With PBEsol, we obtain for rhombohedral Sc4RhNi2 (#166) a K_0 of 100 GPa.

With EAM (force field), we obtain for Ni7PtCu (Fmm2) a K_0 of 190 GPa.

Calculations on hexagonal Ru7Ir3 (#187) with HSE06 yield a K_0 of 377 GPa.

Calculations on Na2LaYTe2S2 (P2/m) with PET-OMat-S (machine-learned potential) yield a K_0 of 31 GPa.

With MACE-MPA-0 (machine-learned potential), we obtain for hexagonal HgP2 (#194) a K_0 of 19 GPa.

Calculations on tetragonal WPd4 (#87) with MACE-MPA-0 (machine-learned potential) yield a K_0 of 213 GPa.

With r²SCAN, we obtain for orthorhombic LiPtPd2 (#65) a K_0 of 156 GPa.

With SevenNet-l3i5 (machine-learned potential), we obtain for BaAgBiSe3 (P21/m) a K_0 of 32 GPa.

Calculations on monoclinic Mn3Co2 (#15) with r²SCAN yield a K_0 of 307 GPa.

With PBEsol, we obtain for monoclinic CoNi4Cu5 (#12) a K_0 of 197 GPa.

Calculations on tetragonal Sc2AlSi2 (#127) with SevenNet-l3i5 (machine-learned potential) yield a K_0 of 94 GPa.

With r²SCAN, we obtain for trigonal La3Bi2Se (#164) a K_0 of 57 GPa.

With rVV10, we obtain for rhombohedral ordered Hf0.75Ti0.25S2 (#166) a K_0 of 39 GPa.

Calculations on Ti3Ag3Au (Cmcm) with MACE-MPA-0 (machine-learned potential) yield a K_0 of 117 GPa.

With HISS, we obtain for monoclinic BeZn3SeTe3 (#8) a K_0 of 57 GPa.

Calculations on Mo3Co3Al2 (R32) with MACE-MPA-0 (machine-learned potential) yield a K_0 of 210 GPa.

Calculations on orthorhombic SrRhZn (#62) with PET-OMat-S (machine-learned potential) yield a K_0 of 62 GPa.

Calculations on hexagonal Ta2VFe3 (#194) with PET-OMat-S (machine-learned potential) yield a K_0 of 186 GPa.

With HSE06, we obtain for orthorhombic CsCuCdSe2 (#67) a K_0 of 17 GPa.

Calculations on tetragonal Sc2RhZn (#123) with PET-OMat-S (machine-learned potential) yield a K_0 of 98 GPa.

Calculations on tetragonal Ti4Nb3 (#139) with PBEsol yield a K_0 of 136 GPa.

With SevenNet-l3i5 (machine-learned potential), we obtain for rhombohedral MgB2GeO6 (#148) a K_0 of 148 GPa.

With PBEsol, we obtain for cubic HfIrCuAl (#216) a K_0 of 187 GPa.

With MACE-MPA-0 (machine-learned potential), we obtain for monoclinic SnSi7GeC (#8) a K_0 of 70 GPa.

With PBEsol, we obtain for orthorhombic HfNb2Ge (#63) a K_0 of 167 GPa.

Calculations on rhombohedral MgS2C2O6F6 (#148) with rVV10 yield a K_0 of 16 GPa.

With r²SCAN, we obtain for orthorhombic Fr4Zn2Cd2Sb3As (#44) a K_0 of 24 GPa.

With PBEsol, we obtain for orthorhombic In3AsS2 (#71) a K_0 of 69 GPa.

Calculations on orthorhombic LaFeAl4 (#51) with PBEsol yield a K_0 of 89 GPa.

With PBEsol, we obtain for Hf2WSi2 (P4/mbm) a K_0 of 192 GPa.

Calculations on hexagonal LaNiGe (#194) with PBEsol yield a K_0 of 95 GPa.

Calculations on orthorhombic Zr5CN4 (#71) with PET-OMAD-S (machine-learned potential) yield a K_0 of 232 GPa.